Calculated properties

Calculations on V on Cu's site at the 1/2⟨110⟩ edge dislocation in Cu (Fm-3m) (Burgers vector 1/2⟨110⟩, line along ⟨112⟩, glide plane (111), one defect per 8.7 Å of line) with DFT-PBEsol yield a shortest interatomic distance to V in the bulk crystal of 2.54 angstrom, a Löwdin partial charge of V in bulk material of -0.10 e and a local magnetic moment of V in the bulk host (Hirshfeld partitioning) of 1.07 μ_B.

With DFT-r2SCAN, we obtain for an added V atom in a-SiO2 (q = +3, ensemble mean over amorphous models, lowest-energy site in each) (remark: this method missed its lab check; a learned potential made the glass) a separation of the vanadium atom from its closest neighbor of 1.89 angstrom.

Calculations on V on Si's site at the Si core of the basal 90° Shockley partial in SiC (carborundum) (P6_3mc) (4H polytype, Burgers vector 1/3⟨1-100⟩, line along ⟨11-20⟩, glide plane (0001), core structure: glide set, with the double-period reconstruction, one defect per 12.3 Å of line) with DFT-r2SCAN yield a shortest interatomic distance to V at the core in charge state 0 of 2 angstrom, a net atomic charge of V at the dislocation core from Löwdin population analysis, charge state 0 of 1.15 e, a m_Hirshfeld(V) at the dislocation core, q = 0 of 0.97 μ_B, a distance of the lowest-energy site from the dislocation core centre, charge state 0 of 2.0 angstrom and a percentage excess in Voronoi volume, in the pristine core, at its preferred site in charge state 0 of 8.1 %.